Simulation summary

We ran DFT (LDA) on alpha-tungsten carbide (+3% biaxial strain in the (0001) plane) and found that its near-Fermi-level density of states (DOS, window half-width ≈ 0.2 eV) is 0.177 states/eV per atom and its average v<sub>F</sub> is 4.962 10⁵ m/s. When MoSeTe (P-3m1, #164) (-3.6% biaxial strain in the (0001) plane) is calculated with PBE+D3(BJ) (remark: without LO-TO splitting), the highest phonon wavenumber at q = 0 (without LO–TO splitting) is 330 1/cm. We ran DFT (LDA) on CNV<sub>2</sub> (P4/mmm, #123) (-2.4% biaxial strain in the (110) plane) (remark: without LO-TO splitting) and found that its highest phonon wavenumber at q = 0 (without LO–TO splitting) is 709 1/cm. We ran DFT (PBE) on NbP<sub>2</sub>Ta (Pmm2, #25) (-2% biaxial strain in the (001) plane) (remark: doubtful) and found that its near-Fermi-level density of states (DOS, window half-width ≈ 0.2 eV) is 0.113 states/eV per atom.